Calculated properties

r2SCAN+rVV10 run on BaSrMg2Zn2P4 (P-3m1) finished: maximum IR mode intensity = 1650 km/mol per formula unit, volume-normalized sum of all IR mode intensities = 22.08 km/mol per Å³, IR intensity ratio I_max/ΣI = 33 %, ω_max(Γ) without LO-TO splitting = 378 1/cm
r2SCAN meta-GGA run on InAgSr2P2H2 (P-4m2, tetragonal) finished: maximum IR mode intensity = 5509 km/mol per formula unit, volume-normalized sum of all IR mode intensities = 82.53 km/mol per Å³, IR intensity ratio I_max/ΣI = 43 %, ω_max(Γ) without LO-TO splitting = 899 1/cm
r2SCAN meta-GGA run on BiMn2Sr2SbH2 (P4mm, tetragonal) finished: maximum IR mode intensity = 5879 km/mol per formula unit, volume-normalized sum of all IR mode intensities = 64.84 km/mol per Å³, IR intensity ratio I_max/ΣI = 51 %, ω_max(Γ) without LO-TO splitting = 847 1/cm